Relaxed structures from a DFT study of Bi substituting for Cu at the Σ9 (221)[1-10] symmetric tilt grain boundary in fcc Cu; one Bi atom per 0.39 nm² of boundary, pulled along its normal at 0 K with the lateral lattice held, 80-site bicrystal 5.1 Å across at its narrowest with boundaries 12 Å apart

They can include metastable forms, forms that only their symmetry keeps from distorting, and reference structures, such as a clean host or a free molecule. Many lattices were held, and may come from another functional. Learned potentials proposed many of the starting structures, and made any amorphous part.

A periodic cell (2 Bi and 78 Cu atoms), relaxed in PBEsol with the lattice held, which leaves a tensile stress of 10.6 GPa along z:
80
Lattice="5.0476 0 0 2.5238 7.5715 0 0 0 27.2183" pbc="T T T"
Cu 4.422 6.824 0.402
Cu 6.935 6.82 0.404
Bi 5.668 1.924 0.665
Cu 3.146 2.965 1.553
Cu 1.868 5.021 2.17
Cu 4.411 5.023 2.169
Cu 3.144 7.145 2.71
Cu 5.668 7.152 2.687
Cu 1.89 1.666 3.405
Cu 4.397 1.666 3.405
Cu 3.143 3.768 4.013
Cu 5.665 3.765 4.031
Cu 4.408 5.882 4.604
Cu 6.927 5.885 4.604
Cu 0.62 0.412 5.231
Cu 3.143 0.409 5.237
Cu 1.88 2.518 5.876
Cu 4.408 2.519 5.875
Cu 3.146 4.627 6.494
Cu 5.669 4.629 6.497
Cu 4.406 6.728 7.097
Cu 6.931 6.725 7.094
Cu 0.62 1.264 7.717
Cu 3.147 1.264 7.716
Cu 1.885 3.373 8.354
Cu 4.408 3.371 8.361
Cu 3.144 5.473 8.988
Cu 5.673 5.469 8.986
Cu 1.885 0.015 9.577
Cu 4.409 0.018 9.56
Cu 3.14 2.117 10.186
Cu 5.68 2.116 10.187
Cu 1.887 4.202 10.903
Cu 4.409 4.209 10.881
Cu 3.138 6.333 11.424
Cu 5.681 6.331 11.42
Cu 1.89 0.818 12.038
Bi 4.417 1.857 12.926
Cu 3.147 4.529 13.188
Cu 5.681 4.531 13.186
Cu 3.171 6.992 13.88
Cu 5.663 6.992 13.877
Cu 1.89 5.28 15.271
Cu 4.415 5.277 15.279
Cu 3.152 2.992 15.479
Cu 5.677 2.992 15.482
Cu 1.891 0.638 15.76
Cu 4.415 0.619 15.776
Cu 3.154 6.427 17.191
Cu 5.674 6.424 17.195
Cu 1.892 4.035 17.467
Cu 4.415 4.043 17.485
Cu 0.634 1.693 17.712
Cu 3.154 1.695 17.715
Cu 4.413 7.502 19.165
Cu 6.94 7.504 19.156
Cu 3.153 5.143 19.42
Cu 5.68 5.134 19.422
Cu 1.896 2.768 19.69
Cu 4.421 2.762 19.687
Cu 0.629 1.018 21.122
Cu 3.154 1.012 21.119
Cu 4.418 6.208 21.388
Cu 6.939 6.216 21.387
Cu 3.161 3.849 21.643
Cu 5.68 3.847 21.654
Cu 1.895 2.085 23.095
Cu 4.415 2.086 23.097
Cu 3.157 7.308 23.324
Cu 5.68 7.316 23.342
Cu 1.899 4.927 23.614
Cu 4.418 4.924 23.616
Cu 3.158 3.142 25.05
Cu 5.68 3.161 25.033
Cu 1.896 0.787 25.33
Cu 4.418 0.787 25.327
Cu 3.156 6.073 25.529
Cu 5.681 6.07 25.537
Cu 1.91 4.359 26.932
Cu 4.402 4.36 26.933

A periodic cell (2 Bi and 78 Cu atoms), relaxed in PBEsol with the lattice held, which leaves a tensile stress of 13.7 GPa along z:
80
Lattice="5.0476 0 0 2.5238 7.5715 0 0 0 27.9474" pbc="T T T"
Cu 4.418 6.73 0.397
Cu 6.937 6.728 0.399
Bi 0.622 1.844 0.718
Cu 3.149 2.914 1.666
Cu 1.877 4.984 2.255
Cu 4.418 4.984 2.251
Cu 3.149 7.116 2.785
Cu 5.672 7.121 2.756
Cu 1.894 1.627 3.551
Cu 4.404 1.627 3.552
Cu 3.149 3.746 4.141
Cu 5.672 3.745 4.165
Cu 4.413 5.871 4.723
Cu 6.932 5.875 4.725
Cu 0.626 0.389 5.399
Cu 3.148 0.387 5.408
Cu 1.886 2.509 6.04
Cu 4.413 2.51 6.04
Cu 3.15 4.628 6.655
Cu 5.673 4.631 6.658
Cu 4.411 6.72 7.298
Cu 6.936 6.717 7.295
Cu 0.625 1.267 7.912
Cu 3.151 1.268 7.912
Cu 1.89 3.39 8.545
Cu 4.413 3.388 8.553
Cu 3.149 5.477 9.229
Cu 5.678 5.474 9.228
Cu 1.889 0.032 9.813
Cu 4.414 0.033 9.787
Cu 3.144 2.151 10.401
Cu 5.681 2.151 10.402
Cu 1.89 4.228 11.198
Cu 4.412 4.233 11.169
Cu 3.144 6.364 11.701
Cu 5.685 6.365 11.698
Cu 1.89 0.862 12.286
Bi 4.416 1.934 13.234
Cu 3.144 4.62 13.555
Cu 5.674 4.62 13.553
Cu 3.167 7.065 14.206
Cu 5.657 7.064 14.205
Cu 1.886 5.371 15.696
Cu 4.411 5.372 15.707
Cu 3.15 3.051 15.933
Cu 5.67 3.052 15.935
Cu 1.887 0.625 16.183
Cu 4.412 0.62 16.182
Cu 3.147 6.466 17.707
Cu 5.67 6.462 17.71
Cu 1.888 4.076 17.938
Cu 4.41 4.084 17.957
Cu 0.63 1.694 18.152
Cu 3.149 1.695 18.155
Cu 4.407 7.544 19.719
Cu 6.934 7.546 19.709
Cu 3.15 5.148 19.948
Cu 5.676 5.138 19.95
Cu 1.891 2.745 20.173
Cu 4.416 2.739 20.171
Cu 0.623 1.036 21.729
Cu 3.148 1.031 21.727
Cu 4.414 6.2 21.952
Cu 6.935 6.209 21.95
Cu 3.155 3.804 22.181
Cu 5.675 3.801 22.19
Cu 1.889 2.081 23.746
Cu 4.409 2.083 23.748
Cu 3.153 7.264 23.942
Cu 5.677 7.271 23.963
Cu 1.893 4.886 24.189
Cu 4.416 4.882 24.192
Cu 3.152 3.153 25.717
Cu 5.675 3.157 25.718
Cu 1.889 0.724 25.968
Cu 4.416 0.725 25.965
Cu 3.152 5.976 26.193
Cu 5.677 5.977 26.205
Cu 1.905 4.284 27.696
Cu 4.395 4.284 27.695

A periodic cell (2 Bi and 78 Cu atoms), relaxed in PBEsol with the lattice held, which leaves a tensile stress of 15.9 GPa along z:
80
Lattice="5.0476 0 0 2.5238 7.5715 0 0 0 28.6765" pbc="T T T"
Cu 4.412 6.632 0.398
Cu 6.94 6.635 0.399
Bi 0.627 1.789 0.856
Cu 3.152 2.855 1.78
Cu 1.879 4.939 2.322
Cu 4.418 4.939 2.317
Cu 5.672 7.081 2.818
Cu 3.15 7.074 2.859
Cu 1.894 1.568 3.713
Cu 4.405 1.567 3.716
Cu 3.148 3.718 4.255
Cu 5.671 3.717 4.284
Cu 4.411 5.861 4.823
Cu 6.93 5.864 4.824
Cu 0.624 0.353 5.596
Cu 3.147 0.353 5.606
Cu 1.884 2.5 6.198
Cu 4.409 2.501 6.201
Cu 3.146 4.642 6.788
Cu 5.67 4.644 6.79
Cu 4.408 6.707 7.525
Cu 6.932 6.706 7.524
Cu 0.622 1.277 8.114
Cu 3.147 1.277 8.114
Cu 1.884 3.425 8.708
Cu 4.407 3.425 8.717
Cu 3.144 5.489 9.49
Cu 5.672 5.486 9.487
Cu 4.408 0.06 10.029
Cu 1.883 0.06 10.057
Cu 3.138 2.21 10.599
Cu 5.674 2.211 10.597
Cu 1.883 4.268 11.495
Cu 4.406 4.276 11.452
Cu 3.137 6.41 11.996
Cu 5.677 6.41 11.991
Cu 1.881 0.922 12.532
Bi 4.406 1.99 13.457
Cu 3.143 4.719 13.915
Cu 5.663 4.716 13.913
Cu 3.164 7.145 14.579
Cu 5.656 7.14 14.577
Cu 1.882 5.43 16.117
Cu 4.406 5.43 16.13
Cu 3.148 3.097 16.433
Cu 5.663 3.097 16.436
Cu 1.884 0.622 16.641
Cu 4.41 0.63 16.626
Cu 3.143 6.489 18.209
Cu 5.668 6.486 18.211
Cu 1.884 4.114 18.433
Cu 4.407 4.119 18.452
Cu 0.627 1.697 18.633
Cu 3.148 1.698 18.635
Cu 6.932 7.566 20.248
Cu 4.406 7.564 20.256
Cu 5.672 5.147 20.48
Cu 3.146 5.155 20.479
Cu 1.889 2.741 20.685
Cu 4.413 2.736 20.684
Cu 0.621 1.044 22.306
Cu 3.145 1.039 22.305
Cu 4.411 6.196 22.511
Cu 6.932 6.205 22.509
Cu 3.153 3.788 22.733
Cu 5.674 3.786 22.742
Cu 1.887 2.082 24.354
Cu 4.408 2.082 24.356
Cu 3.15 7.232 24.537
Cu 5.674 7.236 24.557
Cu 1.889 4.865 24.779
Cu 4.414 4.861 24.78
Cu 3.15 3.158 26.348
Cu 5.673 3.149 26.363
Cu 1.885 0.683 26.557
Cu 4.417 0.683 26.554
Cu 3.151 5.921 26.858
Cu 5.675 5.921 26.873
Cu 1.903 4.211 28.411
Cu 4.394 4.206 28.409

A periodic cell (2 Bi and 78 Cu atoms), relaxed in RPBE with the lattice held, which leaves a compressive stress of 3.8 GPa along z:
80
Lattice="5.2044 0 0 2.6022 7.8066 0 0 0 25.0568" pbc="T T T"
Cu 5.094 0.543 0.609
Cu 2.613 0.555 0.603
Bi 1.241 2.894 0.629
Cu 3.848 2.922 1.116
Cu 2.614 5.302 1.635
Cu 5.167 5.307 1.639
Cu 3.874 7.325 2.434
Cu 6.472 7.298 2.453
Cu 2.582 1.676 2.976
Cu 5.16 1.678 2.976
Cu 3.882 3.906 3.483
Cu 6.487 3.906 3.493
Cu 2.579 6.029 4.171
Cu 5.179 6.027 4.172
Cu 1.28 0.421 4.797
Cu 3.881 0.416 4.808
Cu 2.583 2.603 5.332
Cu 5.187 2.604 5.334
Cu 3.886 4.764 5.947
Cu 6.486 4.765 5.95
Cu 2.587 6.938 6.579
Cu 5.187 6.939 6.582
Cu 1.285 1.293 7.195
Cu 3.889 1.293 7.197
Cu 2.59 3.48 7.721
Cu 5.19 3.475 7.732
Cu 3.895 5.676 8.357
Cu 6.494 5.674 8.358
Cu 5.195 7.796 9.046
Cu 7.795 7.797 9.036
Cu 1.307 2.219 9.551
Cu 3.885 2.221 9.553
Cu 2.6 4.406 10.077
Cu 5.199 4.378 10.095
Cu 3.921 6.399 10.892
Cu 6.474 6.399 10.894
Cu 2.603 0.975 11.411
Bi 5.206 1.002 11.898
Cu 1.366 3.345 11.921
Cu 3.847 3.348 11.925
Cu 2.586 6.568 13.136
Cu 5.193 6.818 13.07
Cu 3.925 4.729 13.842
Cu 6.451 4.728 13.837
Cu 2.596 2.519 14.103
Cu 5.196 2.582 14.252
Cu 1.289 0.388 14.8
Cu 3.903 0.389 14.798
Cu 5.198 6.091 15.538
Cu 2.598 6.058 15.57
Cu 1.308 3.841 16.117
Cu 3.9 3.841 16.122
Cu 2.605 1.689 16.605
Cu 5.205 1.685 16.647
Cu 3.906 7.382 17.308
Cu 6.508 7.383 17.3
Cu 2.611 5.184 17.909
Cu 5.211 5.19 17.894
Cu 1.316 3.005 18.483
Cu 3.912 3.005 18.492
Cu 2.616 0.893 19.094
Cu 5.211 0.894 19.102
Cu 3.918 6.515 19.691
Cu 6.518 6.521 19.677
Cu 2.623 4.322 20.286
Cu 5.225 4.323 20.277
Cu 1.322 2.213 20.938
Cu 3.922 2.209 20.98
Cu 2.625 0.057 21.464
Cu 5.218 0.057 21.469
Cu 3.936 5.614 22.048
Cu 6.535 5.647 22.016
Cu 2.622 3.509 22.789
Cu 5.237 3.511 22.782
Cu 1.328 1.317 23.333
Cu 3.924 1.38 23.482
Cu 5.217 6.977 23.744
Cu 2.691 6.976 23.75
Cu 6.549 5.135 24.449
Cu 3.932 4.886 24.515

A periodic cell (2 Bi and 78 Cu atoms), relaxed in RPBE with the lattice held, which leaves a compressive stress of 0.4 GPa along z:
80
Lattice="5.2044 0 0 2.6022 7.8066 0 0 0 25.8085" pbc="T T T"
Bi 5.842 2.572 0.52
Cu 4.57 7.803 0.545
Cu 7.121 7.801 0.545
Cu 3.239 3.254 1.177
Cu 1.936 5.372 1.821
Cu 4.541 5.37 1.823
Cu 3.242 7.407 2.629
Cu 5.842 7.395 2.633
Cu 1.963 1.764 3.039
Cu 4.523 1.765 3.039
Cu 3.243 3.944 3.645
Cu 5.846 3.932 3.624
Cu 4.546 6.058 4.353
Cu 7.145 6.063 4.356
Cu 0.645 0.476 4.96
Cu 3.246 0.472 4.968
Cu 1.943 2.621 5.498
Cu 4.55 2.622 5.498
Cu 3.247 4.766 6.145
Cu 5.848 4.765 6.141
Cu 4.549 6.951 6.761
Cu 7.153 6.952 6.765
Cu 0.644 1.286 7.409
Cu 3.251 1.288 7.41
Cu 1.949 3.437 7.938
Cu 4.549 3.433 7.946
Cu 5.855 5.653 8.549
Cu 3.25 5.658 8.552
Cu 4.553 7.771 9.263
Cu 7.154 7.783 9.284
Cu 3.231 2.146 9.87
Cu 5.876 2.144 9.87
Cu 1.954 4.321 10.271
Cu 4.554 4.309 10.276
Cu 3.255 6.342 11.084
Cu 5.859 6.339 11.084
Cu 1.956 0.65 11.733
Bi 4.558 1.314 12.384
Cu 3.227 3.888 12.354
Cu 5.882 3.888 12.354
Cu 3.287 6.891 13.544
Cu 5.821 6.894 13.54
Cu 1.951 4.841 14.267
Cu 4.554 4.818 14.263
Cu 3.24 2.644 14.724
Cu 5.864 2.645 14.728
Cu 1.95 0.474 15.325
Cu 4.552 0.454 15.351
Cu 3.255 6.127 16.035
Cu 5.85 6.13 16.032
Cu 1.952 3.905 16.617
Cu 4.55 3.909 16.628
Cu 0.648 1.733 17.178
Cu 3.25 1.733 17.178
Cu 4.551 7.397 17.846
Cu 7.154 7.394 17.848
Cu 3.248 5.204 18.443
Cu 5.854 5.202 18.436
Cu 1.948 3.014 19.04
Cu 4.55 3.013 19.041
Cu 0.647 0.874 19.669
Cu 3.249 0.872 19.671
Cu 4.55 6.488 20.267
Cu 7.149 6.49 20.274
Cu 3.247 4.295 20.865
Cu 5.849 4.299 20.863
Cu 1.946 2.154 21.533
Cu 4.548 2.154 21.534
Cu 3.248 7.784 22.081
Cu 5.846 7.788 22.093
Cu 1.948 5.562 22.678
Cu 4.542 5.564 22.676
Cu 3.246 3.413 23.389
Cu 5.848 3.433 23.363
Cu 1.953 1.242 23.985
Cu 4.534 1.241 23.982
Cu 3.243 6.875 24.445
Cu 5.845 6.853 24.44
Cu 1.975 4.803 25.174
Cu 4.51 4.805 25.171

A periodic cell (2 Bi and 78 Cu atoms), relaxed in RPBE with the lattice held, which leaves a tensile stress of 3.2 GPa along z:
80
Lattice="5.2044 0 0 2.6022 7.8066 0 0 0 26.5602" pbc="T T T"
Bi 5.839 2.408 0.523
Cu 4.556 7.479 0.511
Cu 7.135 7.476 0.512
Cu 3.237 3.225 1.28
Cu 1.929 5.298 1.954
Cu 4.549 5.297 1.951
Cu 3.242 7.406 2.694
Cu 5.843 7.401 2.692
Cu 1.955 1.768 3.186
Cu 4.529 1.77 3.185
Cu 3.243 3.926 3.801
Cu 5.845 3.921 3.806
Cu 4.547 6.061 4.486
Cu 7.147 6.066 4.489
Cu 0.645 0.46 5.096
Cu 3.246 0.457 5.1
Cu 1.945 2.612 5.688
Cu 4.551 2.613 5.687
Cu 3.249 4.763 6.332
Cu 5.85 4.764 6.33
Cu 4.551 6.94 6.943
Cu 7.155 6.939 6.945
Cu 0.647 1.283 7.59
Cu 3.254 1.285 7.588
Cu 1.952 3.439 8.175
Cu 4.553 3.436 8.179
Cu 3.254 5.642 8.789
Cu 5.858 5.638 8.785
Cu 4.557 7.776 9.475
Cu 7.159 7.782 9.47
Cu 3.242 2.129 10.09
Cu 5.873 2.126 10.092
Cu 1.957 4.302 10.582
Cu 4.558 4.297 10.58
Cu 3.251 6.405 11.324
Cu 5.87 6.405 11.322
Cu 1.962 0.67 11.997
Bi 4.563 1.485 12.753
Cu 3.245 4.219 12.762
Cu 5.87 4.225 12.761
Cu 3.282 6.919 13.88
Cu 5.835 6.919 13.876
Cu 1.956 4.9 14.79
Cu 4.559 4.889 14.79
Cu 3.249 2.698 15.199
Cu 5.863 2.698 15.203
Cu 1.953 0.493 15.757
Cu 4.555 0.482 15.769
Cu 3.258 6.189 16.548
Cu 5.854 6.19 16.548
Cu 1.954 3.93 17.134
Cu 4.553 3.938 17.151
Cu 0.651 1.737 17.671
Cu 3.253 1.738 17.671
Cu 4.553 7.422 18.399
Cu 7.157 7.42 18.394
Cu 3.249 5.219 18.988
Cu 5.855 5.216 18.983
Cu 1.948 3.01 19.58
Cu 4.551 3.01 19.581
Cu 0.647 0.883 20.255
Cu 3.25 0.882 20.255
Cu 4.552 6.479 20.848
Cu 7.15 6.483 20.853
Cu 3.248 4.276 21.436
Cu 5.848 4.278 21.441
Cu 1.946 2.154 22.163
Cu 4.548 2.154 22.165
Cu 3.249 7.761 22.685
Cu 5.847 7.768 22.701
Cu 1.947 5.508 23.287
Cu 4.543 5.51 23.287
Cu 3.246 3.398 24.078
Cu 5.847 3.41 24.066
Cu 1.949 1.194 24.637
Cu 4.54 1.194 24.632
Cu 3.242 6.808 25.046
Cu 5.845 6.798 25.045
Cu 1.966 4.779 25.959
Cu 4.518 4.78 25.956

A periodic cell (2 Bi and 78 Cu atoms), relaxed in RPBE with the lattice held, which leaves a tensile stress of 6.4 GPa along z:
80
Lattice="5.2044 0 0 2.6022 7.8066 0 0 0 27.3119" pbc="T T T"
Bi 5.836 2.309 0.529
Cu 4.548 7.277 0.517
Cu 7.141 7.27 0.518
Cu 3.237 3.159 1.379
Cu 1.93 5.221 2.069
Cu 4.555 5.22 2.064
Cu 3.244 7.375 2.761
Cu 5.845 7.372 2.758
Cu 1.952 1.746 3.322
Cu 4.534 1.748 3.32
Cu 3.245 3.899 3.948
Cu 5.847 3.898 3.976
Cu 4.547 6.05 4.621
Cu 7.148 6.054 4.623
Cu 0.644 0.445 5.232
Cu 3.245 0.441 5.236
Cu 1.945 2.604 5.869
Cu 4.55 2.604 5.868
Cu 3.249 4.761 6.52
Cu 5.85 4.764 6.521
Cu 4.55 6.942 7.126
Cu 7.153 6.939 7.124
Cu 0.647 1.293 7.776
Cu 3.252 1.293 7.774
Cu 1.951 3.456 8.409
Cu 4.553 3.452 8.413
Cu 5.855 5.649 9.023
Cu 3.252 5.654 9.024
Cu 4.554 7.804 9.696
Cu 7.157 7.806 9.668
Cu 5.867 2.148 10.324
Cu 3.244 2.15 10.323
Cu 1.954 4.331 10.888
Cu 4.555 4.328 10.885
Cu 3.244 6.484 11.58
Cu 5.869 6.484 11.575
Cu 1.959 0.739 12.265
Bi 4.564 1.59 13.116
Cu 3.25 4.429 13.129
Cu 5.862 4.436 13.127
Cu 3.278 6.971 14.243
Cu 5.837 6.971 14.239
Cu 1.953 4.949 15.243
Cu 4.557 4.944 15.244
Cu 3.253 2.735 15.691
Cu 5.856 2.736 15.695
Cu 1.951 0.508 16.216
Cu 4.554 0.5 16.209
Cu 3.255 6.221 17.051
Cu 5.853 6.221 17.053
Cu 1.952 3.961 17.633
Cu 4.551 3.969 17.653
Cu 0.649 1.745 18.172
Cu 3.251 1.747 18.173
Cu 4.551 7.438 18.948
Cu 7.156 7.438 18.938
Cu 3.247 5.23 19.528
Cu 5.854 5.226 19.525
Cu 1.947 3.012 20.116
Cu 4.549 3.011 20.117
Cu 0.646 0.889 20.84
Cu 3.248 0.888 20.841
Cu 4.55 6.477 21.429
Cu 7.148 6.482 21.432
Cu 3.247 4.269 22.009
Cu 5.846 4.27 22.019
Cu 1.944 2.154 22.783
Cu 4.546 2.155 22.785
Cu 3.246 7.738 23.303
Cu 5.846 7.747 23.324
Cu 1.945 5.486 23.904
Cu 4.543 5.486 23.906
Cu 3.245 3.393 24.741
Cu 5.846 3.401 24.748
Cu 1.943 1.165 25.264
Cu 4.544 1.165 25.261
Cu 3.241 6.763 25.712
Cu 5.845 6.758 25.713
Cu 1.96 4.736 26.717
Cu 4.52 4.736 26.713

A periodic cell (2 Bi and 78 Cu atoms), relaxed in RPBE with the lattice held, which leaves a tensile stress of 8.9 GPa along z:
80
Lattice="5.2044 0 0 2.6022 7.8066 0 0 0 28.0636" pbc="T T T"
Cu 4.544 7.107 0.526
Cu 7.145 7.102 0.526
Bi 5.841 2.235 0.554
Cu 3.241 3.088 1.492
Cu 1.933 5.155 2.19
Cu 4.559 5.153 2.184
Cu 3.246 7.342 2.826
Cu 5.847 7.339 2.824
Cu 1.952 1.717 3.461
Cu 4.539 1.719 3.461
Cu 3.246 3.872 4.095
Cu 5.848 3.874 4.138
Cu 4.547 6.04 4.755
Cu 7.149 6.044 4.756
Cu 0.644 0.43 5.376
Cu 3.246 0.426 5.38
Cu 1.945 2.596 6.048
Cu 4.549 2.596 6.047
Cu 3.249 4.764 6.702
Cu 5.85 4.768 6.706
Cu 4.548 6.948 7.31
Cu 7.151 6.944 7.307
Cu 0.645 1.308 7.967
Cu 3.249 1.307 7.965
Cu 1.948 3.48 8.632
Cu 4.55 3.475 8.636
Cu 3.249 5.672 9.256
Cu 5.85 5.667 9.256
Cu 1.947 0.033 9.919
Cu 4.55 0.03 9.875
Cu 3.241 2.188 10.551
Cu 5.858 2.187 10.551
Cu 1.948 4.373 11.188
Cu 4.549 4.37 11.185
Cu 3.236 6.557 11.83
Cu 5.861 6.555 11.825
Cu 1.951 0.817 12.52
Bi 4.555 1.662 13.461
Cu 3.25 4.602 13.485
Cu 5.853 4.606 13.485
Cu 3.27 7.044 14.627
Cu 5.836 7.044 14.63
Cu 1.948 5.006 15.68
Cu 4.551 5.004 15.679
Cu 3.251 2.777 16.191
Cu 5.847 2.778 16.193
Cu 1.946 0.526 16.679
Cu 4.55 0.521 16.654
Cu 5.848 6.25 17.562
Cu 3.25 6.25 17.559
Cu 1.947 3.993 18.129
Cu 4.547 4.001 18.152
Cu 0.646 1.753 18.668
Cu 3.247 1.754 18.671
Cu 4.546 7.455 19.501
Cu 7.152 7.455 19.49
Cu 3.245 5.236 20.068
Cu 5.851 5.232 20.067
Cu 1.944 3.007 20.643
Cu 4.547 3.005 20.643
Cu 0.642 0.894 21.434
Cu 3.246 0.892 21.434
Cu 4.548 6.469 22.008
Cu 7.146 6.473 22.009
Cu 3.246 4.25 22.574
Cu 5.844 4.25 22.585
Cu 1.943 2.145 23.408
Cu 4.545 2.146 23.411
Cu 3.245 7.703 23.925
Cu 5.846 7.711 23.947
Cu 1.945 5.453 24.512
Cu 4.543 5.454 24.516
Cu 3.245 3.372 25.401
Cu 5.845 3.378 25.427
Cu 1.94 1.12 25.887
Cu 4.548 1.119 25.885
Cu 3.242 6.698 26.396
Cu 5.845 6.696 26.396
Cu 1.957 4.662 27.454
Cu 4.523 4.661 27.453

A periodic cell (2 Bi and 78 Cu atoms), relaxed in RPBE with the lattice held, which leaves a tensile stress of 7.2 GPa along z:
80
Lattice="5.2044 0 0 2.6022 7.8066 0 0 0 28.8153" pbc="T T T"
Cu 4.554 7.275 0.424
Cu 7.147 7.259 0.431
Bi 5.86 2.245 0.523
Cu 3.255 3.219 1.4
Cu 4.561 5.315 2.049
Cu 1.939 5.309 2.064
Cu 3.249 7.498 2.712
Cu 5.85 7.495 2.702
Cu 1.958 1.857 3.356
Cu 4.537 1.857 3.358
Cu 3.25 4.037 3.94
Cu 5.847 4.036 3.966
Cu 4.547 6.209 4.606
Cu 7.148 6.217 4.61
Cu 0.643 0.563 5.277
Cu 3.245 0.561 5.284
Cu 1.943 2.766 5.855
Cu 4.546 2.762 5.859
Cu 3.238 4.959 6.492
Cu 5.849 4.963 6.497
Cu 4.542 7.072 7.224
Cu 7.145 7.08 7.279
Cu 0.638 1.495 7.781
Cu 3.241 1.493 7.782
Cu 4.538 3.707 8.33
Cu 1.939 3.704 8.357
Cu 3.237 5.757 9.26
Cu 5.841 5.755 9.254
Cu 1.938 0.195 9.647
Cu 4.54 0.253 9.757
Cu 3.238 2.572 10.229
Cu 5.834 2.575 10.227
Cu 1.93 4.562 11.422
Cu 4.53 4.556 11.479
Cu 3.234 6.769 11.702
Cu 5.842 6.769 11.697
Cu 1.931 1.173 11.945
Bi 4.535 1.662 12.66
Cu 3.199 5.24 13.842
Cu 5.8 5.245 13.852
Cu 3.27 6.746 15.959
Cu 5.874 6.746 15.968
Cu 1.958 4.576 16.29
Cu 4.562 4.574 16.287
Cu 3.261 2.488 17.206
Cu 5.862 2.489 17.208
Cu 1.961 0.299 17.777
Cu 4.565 0.3 17.777
Cu 3.26 5.907 18.387
Cu 5.861 5.904 18.394
Cu 1.959 3.754 19.029
Cu 4.56 3.754 19.032
Cu 0.658 1.556 19.698
Cu 3.26 1.558 19.698
Cu 4.559 7.191 20.332
Cu 7.163 7.191 20.33
Cu 3.257 5.009 20.931
Cu 5.86 5.005 20.931
Cu 1.955 2.835 21.588
Cu 4.558 2.834 21.588
Cu 0.653 0.683 22.261
Cu 3.256 0.682 22.263
Cu 4.557 6.282 22.842
Cu 7.156 6.283 22.842
Cu 3.254 4.098 23.469
Cu 5.855 4.098 23.48
Cu 1.952 1.978 24.226
Cu 4.554 1.978 24.23
Cu 3.253 7.563 24.73
Cu 5.854 7.572 24.751
Cu 1.952 5.331 25.35
Cu 4.55 5.331 25.352
Cu 3.252 3.24 26.201
Cu 5.854 3.249 26.208
Cu 1.948 1.011 26.711
Cu 4.55 1.011 26.715
Cu 3.247 6.619 27.155
Cu 5.851 6.613 27.157
Cu 1.972 4.627 28.194
Cu 4.527 4.624 28.185

A periodic cell (2 Bi and 78 Cu atoms), relaxed in RPBE with the lattice held, which leaves a tensile stress of 9.0 GPa along z:
80
Lattice="5.2044 0 0 2.6022 7.8066 0 0 0 28.4395" pbc="T T T"
Bi 5.864 2.418 0.607
Cu 4.54 6.988 0.562
Cu 7.147 6.96 0.562
Cu 3.262 2.991 1.653
Cu 1.943 5.09 2.291
Cu 4.57 5.096 2.273
Cu 3.252 7.297 2.868
Cu 5.853 7.302 2.866
Cu 1.953 1.673 3.559
Cu 4.553 1.672 3.562
Cu 3.254 3.839 4.203
Cu 5.853 3.844 4.232
Cu 4.551 6.025 4.832
Cu 7.154 6.03 4.837
Cu 0.648 0.41 5.466
Cu 3.25 0.406 5.469
Cu 1.949 2.586 6.146
Cu 4.551 2.585 6.144
Cu 3.25 4.764 6.793
Cu 5.851 4.766 6.794
Cu 4.549 6.947 7.408
Cu 7.152 6.945 7.409
Cu 0.646 1.319 8.058
Cu 3.249 1.319 8.055
Cu 1.947 3.499 8.733
Cu 4.549 3.495 8.735
Cu 3.248 5.686 9.369
Cu 5.849 5.68 9.367
Cu 1.944 0.066 9.998
Cu 4.548 0.061 9.97
Cu 3.244 2.233 10.64
Cu 5.848 2.233 10.64
Cu 1.944 4.408 11.337
Cu 4.545 4.414 11.335
Cu 3.23 6.617 11.924
Cu 5.856 6.618 11.915
Cu 1.939 0.916 12.543
Bi 4.54 1.474 13.594
Cu 3.25 4.732 13.641
Cu 5.847 4.744 13.644
Cu 3.254 6.999 15.069
Cu 5.845 6.998 15.082
Cu 1.946 4.864 15.898
Cu 4.547 4.869 15.893
Cu 3.251 2.695 16.537
Cu 5.843 2.697 16.54
Cu 4.549 0.489 17.04
Cu 1.944 0.491 17.068
Cu 3.248 6.163 17.782
Cu 5.845 6.161 17.787
Cu 1.946 3.961 18.431
Cu 4.546 3.966 18.451
Cu 0.644 1.747 19.033
Cu 3.246 1.748 19.035
Cu 4.545 7.402 19.735
Cu 7.15 7.403 19.718
Cu 3.243 5.222 20.358
Cu 5.849 5.218 20.359
Cu 1.943 3.027 20.984
Cu 4.546 3.026 20.986
Cu 0.64 0.868 21.663
Cu 3.244 0.869 21.665
Cu 4.546 6.481 22.29
Cu 7.144 6.484 22.29
Cu 3.243 4.301 22.913
Cu 5.843 4.3 22.93
Cu 1.94 2.149 23.613
Cu 4.542 2.149 23.616
Cu 3.243 7.737 24.198
Cu 5.842 7.742 24.218
Cu 1.943 5.54 24.86
Cu 4.54 5.539 24.865
Cu 3.243 3.406 25.582
Cu 5.841 3.408 25.611
Cu 1.935 1.202 26.114
Cu 4.547 1.2 26.108
Cu 5.843 6.838 26.747
Cu 3.241 6.833 26.752
Cu 1.944 4.705 27.565
Cu 4.534 4.706 27.589
